DFT results

Compound	Space group	Case	Functional	Result
Cu3Ba2	R-3m	-	LDA	formation energy 0.1 eV/atom
K2ThCu2S4	C2/m	at 1.5 GPa	r2SCAN	lowest zone-center optical phonon frequency (negative if imaginary) 76.95 1/cm
Pt2Ti2S7Te	Cm	-	r2SCAN	D_calc 5.630 g/cm3; average nearest-neighbor distance 2.384 Å; a 11.52 Å; lattice parameter b 7.502 Å; unit cell dimension c 6.925 Å; conventional unit cell angle β 124.3 °
CuSrTeF	P4/nmm	ε = +2.4% along [100], all other strain components zero	r2SCANh	calculated band gap 2.4 eV
ZnNiCoMn	F-43m	-	PBEsol	DOS within ~0.2 eV of EF 0.505 states/eV per atom; mean magnitude of the group velocity on the Fermi surface 2.174 10⁵ m/s; spin polarization near EF 65.74 %; Hill-averaged shear modulus GH 83.25 GPa; Young's modulus (Voigt–Reuss–Hill average) 218.8 GPa; C11 241.5 GPa
V3WC4	Amm2	-	PBEsol+DMFT	calculated band gap 0.0 eV
AlIn3PNSb2	Pm	-	PBEsol	V/N 25 Å³ per atom
Zr3CuAu2Ga3Sn3	P-1	-	PET-MAD-S 1.6 (machine-learned potential)	lowest zone-center optical phonon frequency (negative if imaginary) 32.77 1/cm